At the DFT-r2SCAN level, Mg4V2O9 [P-3c1, #165] shows a stiffness coefficient c11 of 308 GPa, a stiffness coefficient c12 of 130 GPa, a stiffness coefficient c13 of 84.4 GPa, a stiffness coefficient c33 of 309 GPa, a stiffness coefficient c44 of 50.3 GPa and a stiffness coefficient c14 of 23.9 GPa.